Computed values

Crystal & Symmetry & System & Theory & Surface energy γ [J/m²] \\
\hline
YWN3 & Ama2 & (010) surface, 21.7 Å film & r2SCAN meta-GGA & 1.09 \\